First-principles data

## W substituting for Hf near the a-HfO2/a-InGaZn4O7 interface, 0.6 Å into the amorphous HfO2 from interface 1, at a site bonded to 5 O
HSE06 results
remark: one site in one model; shallow levels aren't counted
q for E_VBM ≤ E_F ≤ E_CBM in a-InGaZn4O7: 2 e